Calculated properties

compound & symmetry & case & method & density [g/cc] & E$_{coh}$ [eV per atom] \\
\hline
CaGeSe2 & P4/mmm & no spin & r2SCAN+rVV10 & 4.68 & 4.14 \\